Calculated properties

When Ni3Ge2Sb (space group Cmcm) is calculated with r2SCAN, the net magnetic moment is 0.00 μB/atom.

We ran r2SCAN on Y13BaK12SbS25 (space group R3, No. 146) and found that its net magnetic moment is 0.00 μB/atom.

We ran r2SCAN on Au2NbTi2B4 (space group C2/m, No. 12) and found that its net magnetic moment is 0.00 μB/atom.

When PdTeS (space group P3m1) is calculated with r2SCAN+rVV10, the net magnetic moment is 0.00 μB/atom.

When ZnHg2Br2Cl2 (space group C2, No. 5) is calculated with r2SCAN+rVV10, the net magnetic moment is 0.00 μB/atom.

We ran r2SCAN+rVV10 on Tl2WO4 (space group P-1) and found that its net magnetic moment is 0.00 μB/atom.

When Ti6Na3O14 (space group Pm, No. 6) is calculated with r2SCAN (remark: the magnetic order is undecided), the net magnetic moment is 0.04 μB/atom.

When Be2GeSiBN5 (space group C2) is calculated with r2SCAN, the net magnetic moment is 0.00 μB/atom.